Calculated properties

| Compound | Symmetry | Case | Theory | Result |
|---|---|---|---|---|
| InGaZnO4 | P2/m, no. 10 | Li at the Zn position, Ga and Zn ordered in rows, charge 0, spin 1/2, about C1 symmetry, nucleus: In with 6 O at 2.14 to 2.26 Å, 3.11 Å from the atom with the most spin | DD-PBE0 on HSE06 geometries | CQ(¹¹⁵In) 209 MHz; Voronoi spin population of the atom -0.003 electrons |
| bixbyite In2O3 | Ia-3 | N on O's site next to N on O's site, charge +3, spin 1/2, about C1 symmetry, nucleus: In with 4 O at 2.06 to 2.12 Å and 2 N at 2.34 to 2.40 Å, 2.4 Å from the atom with the most spin | HSE06 | CQ(¹¹⁵In) 489 MHz; quadrupolar asymmetry parameter ηQ 0.20; Voronoi spin population of the atom 0.009 electrons; spin-up minus spin-down s occupation in the atom's PAW sphere -0.002 electrons; site-projected net spin of p character (PAW sphere) -0.002 electrons; d-orbital spin population in the atom's PAW sphere 0.006 electrons |